Simulation summary

DFT (r2SCAN) predicts that Rh6Zn5Ga (space group Cmmm, no. 65) has a plasma frequency of 6.56 eV, a rms Fermi velocity of 7.50 ×10⁵ m/s, a resistivity times mean free path of 8.90 ×10⁻¹⁶ Ω m², a lowest plasma frequency of 6.42 eV, a highest plasma frequency of 6.75 eV and a resistivity times mean free path along best axis of 8.50 ×10⁻¹⁶ Ω m². r²SCAN+rVV10 gives Rb5PuO4 (space group P-1, no. 2) a mean Bader basin volume (Rb) of 34.9 Å³, a mean Bader basin volume (Pu) of 17.2 Å³ and a mean Bader basin volume (O) of 17.6 Å³. DFT (r2SCAN) gives NaSrLaF6 (space group P3, no. 143) a mean Bader charge (Na) of 0.91 e, a mean Bader charge (Sr) of 1.72 e, a mean Bader charge (La) of 2.36 e and a mean Bader charge (F) of -0.83 e. DFT (r2SCAN) predicts that WFe2B (space group Cmcm) has a plasma frequency of 2.07 eV, a rms Fermi velocity of 2.03 ×10⁵ m/s, a resistivity times mean free path of 24.4 ×10⁻¹⁶ Ω m², a lowest plasma frequency of 1.94 eV, a highest plasma frequency of 2.21 eV and a resistivity times mean free path along best axis of 22.0 ×10⁻¹⁶ Ω m². DFT (r2SCAN) predicts that CaMg8Pd4 (space group I4/mmm, no. 139) has a reflectance (450 nm) of 63 %, a reflectance (550 nm) of 75 %, a reflectance (633 nm) of 77 % and a reflectance (650 nm) of 77 %. DFT (r2SCAN) predicts that ordered LaIn0.2Ga0.8 (space group P4/mmm, no. 123) has a states at the Fermi level per eV per atom of its element (La 5d) of 0.54, a states at the Fermi level per eV per atom of its element (La 4f) of 0.065, a states at the Fermi level per eV per atom of its element (In 5s) of 0.033, a states at the Fermi level per eV per atom of its element (In 5p) of 0.29, a states at the Fermi level per eV per atom of its element (Ga 4s) of 0.033 and a states at the Fermi level per eV per atom of its element (Ga 4p) of 0.24. r²SCAN+rVV10 predicts that KAg2AcI6 (space group R-3, no. 148) has a theoretical least direct gap with spin-orbit coupling of 3.31 eV. DFT (r2SCAN) gives ThFe5 (space group P6/mmm) an elastic constant (C11) of 180 GPa, an elastic constant (C12) of 91.2 GPa, an elastic constant (C13) of 91.3 GPa, an elastic constant (C33) of 271 GPa and an elastic constant (C44) of 67.9 GPa. DFT (r2SCAN) gives Tb3InS6 (space group Pnnm, no. 58) a nearest neighbours (In–S) of 2.45 Å and a nearest neighbours (Tb–S) of 2.73 Å. DFT (r2SCAN) gives Ti2WZn (space group P4/mmm) a mean interband ε2 from 800 to 2500 nm of 28. DFT (r2SCAN) predicts that SrRh2 (space group P63/mmc) has a width of hyperbolic range of 0.00 eV and a mean interband ε2 from 800 to 2500 nm of 45. DFT (r2SCAN) predicts that PdZnAl4 (space group I41/amd, no. 141) has a plasma frequency of 6.80 eV, a rms Fermi velocity of 10.2 ×10⁵ m/s, a resistivity times mean free path of 11.7 ×10⁻¹⁶ Ω m², a lowest plasma frequency of 6.69 eV, a highest plasma frequency of 7.00 eV and a resistivity times mean free path along best axis of 11.2 ×10⁻¹⁶ Ω m². r²SCAN+rVV10 gives Cr2SeSCl2 (space group Pmm2, no. 25) an other spins edge below the valence band top of 0.01 eV and an other spins edge above the conduction band bottom of 1.19 eV. r²SCAN+rVV10 predicts that C30H38O6 (space group P-1) has an energy above hull of 146 meV/atom, a cohesive energy of 4.78 eV/atom and a density of 1.29 g/cm³. DFT (r2SCAN) gives La2AgGa (space group P4/mmm, no. 123) an elastic constant (C11) of 74.6 GPa, an elastic constant (C12) of 39.0 GPa, an elastic constant (C13) of 45.6 GPa, an elastic constant (C33) of 81.7 GPa, an elastic constant (C44) of 26.0 GPa and an elastic constant (C66) of 33.1 GPa. DFT (r2SCAN) predicts that potassium octafluororhenate(VI) (space group Pnma, no. 62) has a bulk modulus of 27 GPa.